DFT results

Ca3GeN in Pm-3m | DFT-r2SCAN (remark: the magnetic order is undecided) | largest local moment 0.26 Bohr magnetons | saturation magnetization 0.05 T | energetic preference for ferromagnetism over the lowest-lying alternative ordering 3 meV per magnetic atom
Mn2CuAl3 in Cmmm | DFT-r2SCAN (remark: the magnetic order is undecided) | largest local moment 3.09 Bohr magnetons | saturation magnetization 0.00 T | abs(P(E$_F$)) 0.00 % | energetic preference for ferromagnetism over the lowest-lying alternative ordering -2 meV per magnetic atom
tetragonal Fe$_4$Zn$_5$ in I4/mmm | DFT-r2SCAN | largest local moment 2.81 Bohr magnetons | saturation magnetization 1.07 T | abs(P(E$_F$)) 30 % | energetic preference for ferromagnetism over the lowest-lying alternative ordering 15 meV per magnetic atom
Ni6Zn2C in P4/mmm | DFT-r2SCAN (remark: the magnetic order is undecided) | largest local moment 0.22 Bohr magnetons | saturation magnetization 0.00 T | abs(P(E$_F$)) 0.00 % | energetic preference for ferromagnetism over the lowest-lying alternative ordering -3 meV per magnetic atom
Ru3IrO8 in Immm | DFT-r2SCAN | largest local moment 0.66 Bohr magnetons | saturation magnetization 0.05 T | abs(P(E$_F$)) 6 % | energetic preference for ferromagnetism over the lowest-lying alternative ordering -11 meV per magnetic atom
monoclinic LaCoN$_3$ in P2$_1$/c | DFT-r2SCAN (remark: the magnetic order is undecided) | largest local moment 1.13 Bohr magnetons | saturation magnetization 0.00 T | energetic preference for ferromagnetism over the lowest-lying alternative ordering -2 meV per magnetic atom
monoclinic TlMn$_2$S$_4$ in P2/m | DFT-r2SCAN (remark: the magnetic order is undecided) | largest local moment 3.49 Bohr magnetons | saturation magnetization 0.51 T | abs(P(E$_F$)) 100 % | energetic preference for ferromagnetism over the lowest-lying alternative ordering 2 meV per magnetic atom
monoclinic NpRu$_6$Al$_5$ in C2/m | DFT-r2SCAN | largest local moment 2.09 Bohr magnetons | saturation magnetization 0.10 T | abs(P(E$_F$)) 18 % | energetic preference for ferromagnetism over the lowest-lying alternative ordering 5 meV per magnetic atom
orthorhombic CrO(PO$_4$) in Pnma | r2SCAN+rVV10 | largest local moment 0.79 Bohr magnetons | saturation magnetization 0.00 T | energetic preference for ferromagnetism over the lowest-lying alternative ordering -8 meV per magnetic atom
HoNiO3 in Pnma | DFT-r2SCAN (remark: 4f moments left out) | largest local moment 0.94 Bohr magnetons | saturation magnetization 0.22 T | abs(P(E$_F$)) 100 % | energetic preference for ferromagnetism over the lowest-lying alternative ordering 38 meV per magnetic atom
cubic Ba$_6$Sr$_2$Ni in Fm-3m | DFT-r2SCAN (remark: the magnetic order is undecided) | largest local moment 0.12 Bohr magnetons | saturation magnetization 0.02 T | abs(P(E$_F$)) 17 %
monoclinic Mg$_3$FeO$_4$ in C2/m | r2SCAN+U | largest local moment 3.41 Bohr magnetons | saturation magnetization 0.00 T | energetic preference for ferromagnetism over the lowest-lying alternative ordering -4 meV per magnetic atom
trigonal CrMnSb$_2$ in P-3m1 | DFT-r2SCAN | largest local moment 3.95 Bohr magnetons | saturation magnetization 0.95 T | abs(P(E$_F$)) 64 % | energetic preference for ferromagnetism over the lowest-lying alternative ordering 53 meV per magnetic atom
orthorhombic ordered W$_{0.5}$Mo$_{0.5}$O$_2$ in Cmmm | r2SCAN+U | largest local moment 1.74 Bohr magnetons | saturation magnetization 0.66 T | energetic preference for ferromagnetism over the lowest-lying alternative ordering 18 meV per magnetic atom
tetragonal Ba$_2$S in P4/nmm | DFT-r2SCAN | largest local moment 0.05 Bohr magnetons | saturation magnetization 0.00 T | abs(P(E$_F$)) 0.00 %
monoclinic CuMn$_3$Cl$_8$ in C2/m | r2SCAN+rVV10 (remark: the magnetic order is undecided) | largest local moment 4.40 Bohr magnetons | saturation magnetization 0.26 T | energetic preference for ferromagnetism over the lowest-lying alternative ordering -9 meV per magnetic atom